Computed values

HISS predicts that a Si vacancy near the interface of SiO2 on 4H-SiC(11-20) (2.3 Å on the 4H-SiC side of interface 1) (remark: one site in one model; the defect moves or rebonds away from this site; a broken-symmetry spin state; the same calculation in HSE06 missed its lab check) has a transition level above valence band of 4H-SiC (+1/0) of 2.17 eV and a transition level above valence band of 4H-SiC (0/-1) of 2.89 eV.